## Ba2TiPbO6 (space group P4/mmm)
PBE results
a-axis lattice constant: 4.194 Å
c-axis length: 8.339 Å
mass per unit volume: 7.082 g/cm^3
mean nearest-neighbour (NN) spacing: 2.200 Å
shortest O–neighbor distance in the first coordination shell: 1.923 Å
distance from O to its farthest first-shell neighbor: 2.097 Å

## ScSb3Se4Te2 (space group R3m)
PBE+D3(BJ) results
a-axis lattice constant: 4.046 Å
c-axis length: 57.37 Å
mass per unit volume: 6.010 g/cm^3
mean nearest-neighbour (NN) spacing: 2.850 Å
shortest Sc–neighbor distance in the first coordination shell: 2.671 Å
distance from Sc to its farthest first-shell neighbor: 2.836 Å

## wurtzite cadmium selenide
PBE results
a-axis lattice constant: 4.388 Å
c-axis length: 7.160 Å
mass per unit volume: 5.325 g/cm^3
mean nearest-neighbour (NN) spacing: 2.685 Å
measured: a = 4.299, c = 7.011 Å (wurtzite), density 5.74 g/cm³ (300 K)

## PtCo3GeSi3 (space group Pm), +1.2% (001) biaxial strain
PBE results
a-axis lattice constant: 5.361 Å
lattice constant b: 3.296 Å
c-axis length: 5.963 Å
mass per unit volume: 8.334 g/cm^3
mean nearest-neighbour (NN) spacing: 2.321 Å
shortest Ge–neighbor distance in the first coordination shell: 2.365 Å

## TaNb2N3 (space group P-6m2), +1.5% (0001) biaxial strain
PBEsol results
a-axis lattice constant: 2.975 Å
c-axis length: 8.542 Å
mass per unit volume: 10.37 g/cm^3
mean nearest-neighbour (NN) spacing: 2.228 Å
shortest Ta–neighbor distance in the first coordination shell: 2.227 Å
distance from Ta to its farthest first-shell neighbor: 2.227 Å

## ordered Ge0.875Sn0.125 (space group P3m1)
PBEsol results
a-axis lattice constant: 4.088 Å
c-axis length: 13.45 Å
mass per unit volume: 5.351 g/cm^3
mean nearest-neighbour (NN) spacing: 2.487 Å
shortest Ge–neighbor distance in the first coordination shell: 2.459 Å
distance from Ge to its farthest first-shell neighbor: 2.631 Å

## CaB2SnO6 (space group R-3)
PBE results
a-axis lattice constant: 4.910 Å
c-axis length: 16.34 Å
mass per unit volume: 4.036 g/cm^3
mean nearest-neighbour (NN) spacing: 1.557 Å
shortest Ca–neighbor distance in the first coordination shell: 2.399 Å
distance from Ca to its farthest first-shell neighbor: 2.399 Å
measured: a = 4.853 Å (nordenskiöldine), density 4.2 g/cm³ (nordenskiöldine, dolomite type, natural mineral)

## CaCeRu2O6 (space group R32), P = 2 GPa
PBEsol results
a-axis lattice constant: 5.600 Å
c-axis length: 12.43 Å
mass per unit volume: 7.058 g/cm^3
mean nearest-neighbour (NN) spacing: 2.047 Å
mean bond length between the Ru site and its 6 nearest neighbours: 2.000 Å

## Cd2SeTe (space group P-4m2)
PBEsol results
a-axis lattice constant: 4.458 Å
c-axis length: 6.268 Å
mass per unit volume: 5.750 g/cm^3
mean nearest-neighbour (NN) spacing: 2.695 Å

## Cs4GaNbBr12 (space group R-3m), -0.5% axial strain in the [1-100] direction
PBE results
a-axis lattice constant: 7.898 Å
c-axis length: 39.08 Å
mass per unit volume: 3.888 g/cm^3
mean nearest-neighbour (NN) spacing: 2.807 Å
shortest Ga–neighbor distance in the first coordination shell: 2.596 Å
distance from Ga to its farthest first-shell neighbor: 2.600 Å

## Sr2TiMnO6 (space group P4/mmm), at 4 GPa
PBEsol results
remark: not the ground state
a-axis lattice constant: 3.825 Å
c-axis length: 7.592 Å
mass per unit volume: 5.592 g/cm^3
mean nearest-neighbour (NN) spacing: 2.045 Å
shortest Ti–neighbor distance in the first coordination shell: 1.912 Å
distance from Ti to its farthest first-shell neighbor: 1.943 Å

## Hf3NbO8 (space group Pm-3m)
PBEsol results
a-axis lattice constant: 5.022 Å
mass per unit volume: 9.915 g/cm^3
mean nearest-neighbour (NN) spacing: 2.166 Å
shortest O–neighbor distance in the first coordination shell: 2.162 Å
distance from O to its farthest first-shell neighbor: 2.179 Å

## alpha-SnO (space group P4/nmm), -0.8% biaxial strain in the (001) plane
PBE+D3(BJ) results
a-axis lattice constant: 3.807 Å
c-axis length: 4.773 Å
mass per unit volume: 6.468 g/cm^3
mean nearest-neighbour (NN) spacing: 2.236 Å
shortest O–neighbor distance in the first coordination shell: 2.236 Å
distance from O to its farthest first-shell neighbor: 2.236 Å
measured: unstrained SnO (romarchite, P4/nmm): density 6.398 g/cm³ (X-ray density); unstrained SnO (tetragonal PbO (B10) type, P4/nmm): a = 3.804, c = 4.826 Å

## ZrNiGeSi (space group Pm)
PBEsol results
a-axis lattice constant: 6.085 Å
lattice constant b: 2.975 Å
c-axis length: 6.804 Å
mass per unit volume: 6.758 g/cm^3
mean nearest-neighbour (NN) spacing: 2.451 Å
angle β between the conventional lattice vectors a and c: 90.32 degrees

## YTi2Pb2Sb (space group P4mm), P = 2 GPa
PBE results
a-axis lattice constant: 4.300 Å
c-axis length: 8.276 Å
mass per unit volume: 7.823 g/cm^3
mean nearest-neighbour (NN) spacing: 2.978 Å
mean first-shell distance at the Pb site: 3.095 Å

## In2GaAl3P6 (space group Cm), +1% axial strain in the [010] direction
PBEsol results
a-axis lattice constant: 20.49 Å
lattice constant b: 3.999 Å
c-axis length: 6.839 Å
mass per unit volume: 3.553 g/cm^3
mean nearest-neighbour (NN) spacing: 2.390 Å
shortest Ga–neighbor distance in the first coordination shell: 2.336 Å

## BiSbTe2 (space group P3m1)
PBE+D3(BJ) results
a-axis lattice constant: 4.294 Å
c-axis length: 24.75 Å
mass per unit volume: 7.387 g/cm^3
mean nearest-neighbour (NN) spacing: 3.050 Å
shortest Bi–neighbor distance in the first coordination shell: 2.992 Å
distance from Bi to its farthest first-shell neighbor: 3.268 Å

## VW2N3 (space group R32)
LDA results
a-axis lattice constant: 4.860 Å
c-axis length: 16.58 Å
mass per unit volume: 13.53 g/cm^3
mean nearest-neighbour (NN) spacing: 2.107 Å
shortest V–neighbor distance in the first coordination shell: 2.097 Å
distance from V to its farthest first-shell neighbor: 2.110 Å

## HfTi8 (space group Amm2), +2% (001) biaxial strain
PBEsol results
a-axis lattice constant: 2.883 Å
lattice constant b: 4.644 Å
c-axis length: 23.37 Å
mass per unit volume: 5.960 g/cm^3
mean nearest-neighbour (NN) spacing: 2.684 Å
shortest Hf–neighbor distance in the first coordination shell: 2.664 Å

## NiO (nickel(II) oxide) (space group Fm-3m)
PBEsol results
remark: not the ground state
a-axis lattice constant: 4.113 Å
mass per unit volume: 7.129 g/cm^3
mean nearest-neighbour (NN) spacing: 2.057 Å
measured: a = 4.177 Å (fcc), density 6.67 g/cm³ (bunsenite)

## NbWTe4 (space group P-6m2), +0.5% axial strain in the [1-100] direction
rev-vdW-DF2 results
a-axis lattice constant: 3.613 Å
c-axis length: 13.87 Å
mass per unit volume: 8.361 g/cm^3
mean nearest-neighbour (NN) spacing: 2.770 Å
shortest Nb–neighbor distance in the first coordination shell: 2.793 Å
distance from Nb to its farthest first-shell neighbor: 2.796 Å

## Sn2GeSi (space group P-4m2), at 6 GPa
PBEsol results
a-axis lattice constant: 4.162 Å
c-axis length: 5.868 Å
mass per unit volume: 5.524 g/cm^3
mean nearest-neighbour (NN) spacing: 2.539 Å
shortest Sn–neighbor distance in the first coordination shell: 2.531 Å
distance from Sn to its farthest first-shell neighbor: 2.561 Å

## Ag3Cu3Sn2 (space group Pm), +2% axial strain in the [001] direction
PBE results
a-axis lattice constant: 5.036 Å
lattice constant b: 4.594 Å
c-axis length: 5.943 Å
mass per unit volume: 9.082 g/cm^3
mean nearest-neighbour (NN) spacing: 2.795 Å
shortest Ag–neighbor distance in the first coordination shell: 2.743 Å

## HgSnSe3 (space group P3m1), +3.6% uniaxial strain along [11-20]
PBE+D3(BJ) results
a-axis lattice constant: 3.990 Å
c-axis length: 9.056 Å
mass per unit volume: 7.242 g/cm^3
mean nearest-neighbour (NN) spacing: 2.710 Å
shortest Sn–neighbor distance in the first coordination shell: 2.727 Å
distance from Sn to its farthest first-shell neighbor: 2.869 Å

## Bi2RuFeO6 (space group C2/m), at 3 GPa
r²SCAN results
a-axis lattice constant: 5.852 Å
lattice constant b: 5.406 Å
c-axis length: 7.857 Å
mass per unit volume: 8.965 g/cm^3
mean nearest-neighbour (NN) spacing: 2.021 Å
shortest Bi–neighbor distance in the first coordination shell: 2.186 Å

## Hf4C3N (space group R-3m)
PBE results
a-axis lattice constant: 3.272 Å
c-axis length: 31.98 Å
mass per unit volume: 12.83 g/cm^3
mean nearest-neighbour (NN) spacing: 2.286 Å
shortest C–neighbor distance in the first coordination shell: 2.261 Å
distance from C to its farthest first-shell neighbor: 2.352 Å

## SiO2 (silica) (space group Ima2)
PBEsol results
remark: doubtful
a-axis lattice constant: 9.986 Å
lattice constant b: 8.522 Å
c-axis length: 5.104 Å

## wolframite-type scandium tantalate, -0.5% axial strain in the [100] direction
PBE results
a-axis lattice constant: 4.809 Å
lattice constant b: 5.761 Å
c-axis length: 5.159 Å
mass per unit volume: 6.738 g/cm^3
mean nearest-neighbour (NN) spacing: 1.968 Å
shortest Sc–neighbor distance in the first coordination shell: 2.090 Å

## ordered VSe0.5S0.5 (space group Pmmn)
PBEsol results
a-axis lattice constant: 3.209 Å
lattice constant b: 6.133 Å
c-axis length: 5.724 Å
mass per unit volume: 6.277 g/cm^3
mean nearest-neighbour (NN) spacing: 2.348 Å
shortest S–neighbor distance in the first coordination shell: 2.285 Å

## TiWO5 (space group Pmn21), +0.5% (001) biaxial strain
PBE results
a-axis lattice constant: 3.821 Å
lattice constant b: 3.959 Å
c-axis length: 12.60 Å
mass per unit volume: 5.430 g/cm^3
mean nearest-neighbour (NN) spacing: 1.805 Å
shortest W–neighbor distance in the first coordination shell: 1.755 Å

## ordered Hf0.5Zr0.5Cl4 (space group P2), +0.75% (001) biaxial strain
r²SCAN+D3(BJ) results
a-axis lattice constant: 6.241 Å
lattice constant b: 7.389 Å
c-axis length: 6.291 Å
mass per unit volume: 3.355 g/cm^3
mean nearest-neighbour (NN) spacing: 2.382 Å
shortest Hf–neighbor distance in the first coordination shell: 2.302 Å

## Ag2HgTiO4 (space group P-3m1)
PBEsol results
a-axis lattice constant: 3.137 Å
c-axis length: 12.88 Å
mass per unit volume: 7.990 g/cm^3
mean nearest-neighbour (NN) spacing: 2.044 Å